DFT results

At the r²SCAN+rVV10 level, Sc₄ZrRu₅ in No. 123 shows an E_form of -0.62 eV/atom.

At the r²SCAN+D4 level, a 2D sheet of BiSbSeTe₂ in No. 166 (1 layer thick) shows an E_form of -0.22 eV/atom.

At the MACE-MPA-0 (machine-learned potential) level, Mn3C in Pnma shows an E_form of -0.16 eV/atom. In the lab, it shows a formation enthalpy of -15.1 kJ/mol (298 K).

At the r²SCAN-L level, Ti₄NiAl₇ in No. 71 (remark: doubtful: it includes the strain energy of another functional's geometry) shows an E_form of -0.47 eV/atom.

At the LDA level, Ir3Se2Te4 in C2/m (remark: doubtful: it includes the strain energy of another functional's geometry) shows an E_form of -0.33 eV/atom.

At the LDA level, MgZr₂Sn in No. 139 (remark: doubtful: it includes the strain energy of another functional's geometry) shows an E_form of -0.36 eV/atom.

At the HSE06 level, Sr₂GeO₄ in No. 14 shows an E_form of -2.58 eV/atom.

According to PET-OMat-S (machine-learned potential), Pb₅SnSe₅S in No. 6 has an E_form of -0.54 eV/atom.